First-principles data

formula & symmetry & case & theory & remark & result \\
\hline
HgS3Se2Zn4 & Imm2 & +2.4% equibiaxial strain in (100) & PET-OMat-S (machine-learned potential) & - & energy difference ΔE with respect to the unstrained lattice 9.044 meV per atom; mean in-plane stress σ_∥ (positive = tensile) 2.577 GPa \\
Nb3W2Mo3 & Immm & +2% biaxial strain in the (001) plane & PET-OMat-S (machine-learned potential) & - & energy difference ΔE with respect to the unstrained lattice 12.82 meV per atom; mean in-plane stress σ_∥ (positive = tensile) 5.967 GPa \\
CSi4Sn3 & Pmm2 & +2% equibiaxial strain in (001) & PET-MAD-S 1.6 (machine-learned potential) & - & energy difference ΔE with respect to the unstrained lattice 6.155 meV per atom; mean in-plane stress σ_∥ (positive = tensile) 2.180 GPa \\
Ba2CuPt3Sn4 & P-4m2 & uniaxial [001] strain of +4.5%, laterally clamped & PET-OMAD-S (machine-learned potential) & - & energy difference ΔE with respect to the unstrained lattice 15.72 meV per atom; uniaxial stress σ (positive in tension) 4.597 GPa \\
Al4Ni3Ru2W & P4mm & uniaxial [110] strain of +3%, laterally clamped & DFT-PBEsol & doubtful & energy difference ΔE with respect to the unstrained lattice 11.49 meV per atom \\
GeSe2Sn & R-3m & uniaxial [11-20] strain of +3%, laterally clamped & mBEEF & - & energy difference ΔE with respect to the unstrained lattice 5.935 meV per atom; uniaxial stress σ (positive in tension) 2.796 GPa \\
Co7Ti & P-6m2 & -0.75% equibiaxial strain in (0001) & SevenNet-0 (machine-learned potential) & - & energy difference ΔE with respect to the unstrained lattice 1.373 meV per atom; mean in-plane stress σ_∥ (positive = tensile) -2.651 GPa \\
CdSiN2 & I-42d & +1.2% biaxial strain in the (001) plane & DFT-r2SCAN & - & energy difference ΔE with respect to the unstrained lattice 2.178 meV per atom; mean in-plane stress σ_∥ (positive = tensile) 2.512 GPa \\
CoGeV & Pnma & -2.4% equibiaxial strain in (001) & MACE-MPA-0 (machine-learned potential) & - & energy difference ΔE with respect to the unstrained lattice 11.41 meV per atom; mean in-plane stress σ_∥ (positive = tensile) -5.921 GPa \\
Ga2Al6N4Sb3As & Cm & +1.5% uniaxial strain along [010] & PET-OMAD-S (machine-learned potential) & - & energy difference ΔE with respect to the unstrained lattice 1.789 meV per atom; uniaxial stress σ (positive in tension) 2.172 GPa \\
elpasolite Cs2F6GaK & - & uniaxially strained by +3% along [001] & DFT-r2SCAN & - & energy difference ΔE with respect to the unstrained lattice 2.385 meV per atom; uniaxial stress σ (positive in tension) 1.732 GPa \\
CdMg7Si4 & P-43m & [110]–[001] shear strain: +0.75% & DFT-r2SCAN & - & energy difference ΔE with respect to the unstrained lattice 0.155 meV per atom; shear stress τ 0.332 GPa \\
Ba3In2As2P2 & Cm & -0.75% biaxial strain in the (001) plane & SOGGA & - & energy difference ΔE with respect to the unstrained lattice 0.908 meV per atom; mean in-plane stress σ_∥ (positive = tensile) -0.610 GPa \\
PdSn4 & Ccce & uniaxially strained by +3% along [100] & DFT-r2SCAN & doubtful & energy difference ΔE with respect to the unstrained lattice 5.417 meV per atom \\
BiIn2Pd4SbZr4 & I-4 & +1.5% equibiaxial strain in (001) & DFT-PBEsol & - & energy difference ΔE with respect to the unstrained lattice 5.514 meV per atom; mean in-plane stress σ_∥ (positive = tensile) 2.754 GPa \\
Se6Ti2Zr & C2/m & under biaxial strain of +2% in the (001) plane, other dimensions fixed & r2SCAN+D3(BJ) & - & energy difference ΔE with respect to the unstrained lattice 4.606 meV per atom; mean in-plane stress σ_∥ (positive = tensile) 1.708 GPa \\
MoSi2-type Ti2Pd & I4/mmm & +1% uniaxial strain along [001] & PET-OMat-S (machine-learned potential) & - & energy difference ΔE with respect to the unstrained lattice 0.388 meV per atom; uniaxial stress σ (positive in tension) 0.720 GPa \\
S4Sn3Te4Ti & C2 & +0.75% equibiaxial strain in (100) & PET-MAD-S 1.6 (machine-learned potential) & - & energy difference ΔE with respect to the unstrained lattice 0.448 meV per atom; mean in-plane stress σ_∥ (positive = tensile) 0.339 GPa \\
CdO8Zn7 & P3m1 & +2% equibiaxial strain in (11-20) & DFT-r2SCAN & - & energy difference ΔE with respect to the unstrained lattice 5.716 meV per atom; mean in-plane stress σ_∥ (positive = tensile) 3.883 GPa \\
Cl6Cs2NaSc double perovskite & - & +1% equibiaxial strain in (001) & PET-MAD-S 1.6 (machine-learned potential) & - & energy difference ΔE with respect to the unstrained lattice 0.882 meV per atom; mean in-plane stress σ_∥ (positive = tensile) 0.468 GPa \\
W3Co2Al3 & P-62m & +2.4% biaxial strain in the (11-20) plane & EAM (force field) & doubtful: the cells may differ in a second way, such as a distortion that only some of them made, so their differences needn't come from the stated change & energy difference ΔE with respect to the unstrained lattice -70.70 meV per atom; mean in-plane stress σ_∥ (positive = tensile) 4.602 GPa \\
Al2GaIn5N2P6 & Cm & uniaxially strained by -2% along [001] & DFT-r2SCAN & - & energy difference ΔE with respect to the unstrained lattice 2.770 meV per atom; uniaxial stress σ (positive in tension) -2.138 GPa \\
Cs2I6Po & Fm-3m & +4.5% equibiaxial strain in (110) & optB88-vdW & - & energy difference ΔE with respect to the unstrained lattice 13.83 meV per atom; mean in-plane stress σ_∥ (positive = tensile) 0.938 GPa \\
CoFeTaTi & F-43m & -2% equibiaxial strain in (001) & MACE-MPA-0 (machine-learned potential) & - & energy difference ΔE with respect to the unstrained lattice 6.525 meV per atom; mean in-plane stress σ_∥ (positive = tensile) -3.667 GPa \\